{"formula": "MoSi₂(110)/ZrNCl monolayer junction", "xc": "r2SCAN+rVV10 with HSE06 band edges", "remark": "this method failed a lab check: a barrier's change between two contacts, against spectra", "electron barrier [eV]": 0.139, "hole barrier [eV]": 2.742}
{"formula": "TiZn3 on SiGe(110)", "xc": "r2SCAN with HSE06 band edges", "remark": "this method failed its lab check", "electron barrier [eV]": 0.56, "hole barrier [eV]": 0.47}
{"formula": "ScZn₁₂–4H-SiC(0001) interface", "xc": "r2SCAN with HSE06 band edges", "remark": "this method failed its lab check", "electron barrier [eV]": 1.53, "hole barrier [eV]": 1.60}
{"formula": "TiN(001) on CaF2(111) (fluorite structure)", "xc": "r2SCAN+rVV10 with HSE06 band edges", "electron barrier [eV]": 2.20}
{"formula": "Ni₂Ge–α-Ga₂O₃(0001) interface", "xc": "r2SCAN with HSE06 band edges", "remark": "this method failed its lab check", "electron barrier [eV]": 2.02, "hole barrier [eV]": 2.60}
{"formula": "La on CdTe(110)", "xc": "r2SCAN with HSE06 band edges", "remark": "this method failed a lab check: a barrier's change between two contacts on one III–V crystal; this method failed a lab check: a barrier's change between two nitrides or other such compounds on Si or Ge", "electron barrier [eV]": -0.14, "hole barrier [eV]": 1.38}
{"formula": "Sr₂ZnN₂(110) contacted by Ti₂AlC(0001)", "xc": "r2SCAN+rVV10 with HSE06 band edges", "remark": "this method failed a lab check: a barrier's change between two metals on one substrate", "electron barrier [eV]": -0.12, "hole barrier [eV]": 1.74}
{"formula": "Zr(0001) on TeO2(101) (paratellurite structure)", "xc": "r2SCAN+rVV10 with HSE06 band edges", "remark": "the interface didn't stay intact", "electron barrier [eV]": 2.01}